Computed values

Within LAK, C15 ScIr2 (space group Fd-3m) is found to have a density of states N(E) averaged over approximately EF ± 0.4 eV of 0.689 states/eV per atom. Within DFT (r2SCAN), Ti3Co3GeSi2 (space group P-62m) is found to have a density of states N(E) averaged over approximately EF ± 0.4 eV of 0.647 states/eV per atom. TiTaO4 (space group Cmmm) was studied in DFT (PBEsol) (remark: doubtful), where its density of states N(E) averaged over approximately EF ± 0.4 eV equals 0.478 states/eV per atom and its DOS spin polarization near EF equals 32.03 %. Within DFT (PBE), F substituting for O in a sheet of SnO (25% F) is found to have a density of states N(E) averaged over approximately EF ± 0.4 eV of 0.401 states/eV per atom. Within rSCAN, Fe_{W} in Ta2WMo2C5 (space group P3m1) (1 in 4) is found to have a density of states N(E) averaged over approximately EF ± 0.4 eV of 0.360 states/eV per atom. Within DFT (r2SCAN), neutral Ge_{Mo} (next to 3 Ge and 7 Si) in W2Mo2Ge3Si5 (space group Pm) (24-atom cell) is found to have a density of states N(E) averaged over approximately EF ± 0.4 eV of 0.293 states/eV per atom. A neutral N vacancy (next to 2 In and 4 Y) in YInN2 (space group P4/mmm) (32-atom cell) was studied in DFT (PBEsol) (remark: doubtful), where its density of states N(E) averaged over approximately EF ± 0.4 eV equals 0.116 states/eV per atom. Within DFT (PBE), Cu_{Ru} in ZrRuP (space group P31m) (1 in 9) is found to have a density of states N(E) averaged over approximately EF ± 0.4 eV of 0.510 states/eV per atom. C15 HfV2 (space group Fd-3m) was studied in DFT (PBEsol) (remark: doubtful), where its density of states N(E) averaged over approximately EF ± 0.4 eV equals 1.790 states/eV per atom. Within DFT (PBEsol), neutral Va_{Nb} in VNbC2 (space group P-6m2) (36-atom cell) is found to have a density of states N(E) averaged over approximately EF ± 0.4 eV of 0.679 states/eV per atom. Within AM05, cubic Laves phase SrPd2 is found to have a density of states N(E) averaged over approximately EF ± 0.4 eV of 0.465 states/eV per atom. TaWMo2N4 (space group P3m1) was studied in DFT (PBE), where its density of states N(E) averaged over approximately EF ± 0.4 eV equals 0.342 states/eV per atom. SiC (space group C2) was studied in vdW-DF-C09, where its density of states N(E) averaged over approximately EF ± 0.4 eV equals 0.190 states/eV per atom. I_{Te} (site 1 of 5) in Hf4Se3Te5 (space group P3m1) (1 in 15) was studied in optB88-vdW (remark: doubtful: the cell isn't fully relaxed), where its density of states N(E) averaged over approximately EF ± 0.4 eV equals 0.220 states/eV per atom. Hf substituting for Ti in Zr3Ti2Si3 (space group P63/mcm) (12.5% Hf) was studied in DFT (PBE), where its density of states N(E) averaged over approximately EF ± 0.4 eV equals 0.583 states/eV per atom. Within DFT (r2SCAN), neutral C_{Hf} in Hf2W2C3 (space group R-3m) (28-atom cell) is found to have a density of states N(E) averaged over approximately EF ± 0.4 eV of 0.333 states/eV per atom. Zn_{Sn} in D019 Fe3Sn (16.7% Zn) was studied in DFT (PBEsol), where its density of states N(E) averaged over approximately EF ± 0.4 eV equals 0.737 states/eV per atom, its DOS spin polarization near EF equals -26.05 %, its net μ_spin per cell equals 40.97 Bohr magnetons and its largest atomic spin magnetic moment equals 2.335 Bohr magnetons. Within DFT (PBEsol), Zn_{Al} (4-fold site) in Ni2Al5 (space group I4/mmm) (4% Zn) is found to have a density of states N(E) averaged over approximately EF ± 0.4 eV of 0.355 states/eV per atom. Ta3NbC4 (space group Pm-3m) was studied in DFT (PBE), where its density of states N(E) averaged over approximately EF ± 0.4 eV equals 0.331 states/eV per atom. NbWS3Se (space group Pmm2) was studied in AM05, where its density of states N(E) averaged over approximately EF ± 0.4 eV equals 0.414 states/eV per atom. CoAgSi4 (space group R-3m) was studied in DFT (PBE), where its density of states N(E) averaged over approximately EF ± 0.4 eV equals 0.415 states/eV per atom. CsCl-type RuSi was studied in DFT (PBE) (remark: doubtful), where its density of states N(E) averaged over approximately EF ± 0.4 eV equals 0.163 states/eV per atom. PaSO (space group F-43m) was studied in DFT-LDA, where its density of states N(E) averaged over approximately EF ± 0.4 eV equals 1.490 states/eV per atom. A neutral Sn interstitial in Sn4As3 (space group R-3m) (28-atom cell) was studied in LAK (remark: doubtful), where its density of states N(E) averaged over approximately EF ± 0.4 eV equals 0.253 states/eV per atom.